DFT results

ordered BaSe1.5S0.5 (space group Pc) by LDA => cell volume per atom 29.9 Å3/atom
ordered Mo0.5W0.5B4 (space group P-1) by MACE-MPA-0 (machine-learned potential) => cell volume per atom 8.6 Å3/atom